Simulation summary

Neutral V_N (site 2 of 2) in Ga4N3P (Pmn21) (32-atom cell) was studied in N12 (remark: doubtful), where its net spin magnetic moment per cell equals 0.302 μB and its largest atomic spin magnetic moment equals 0.031 μB.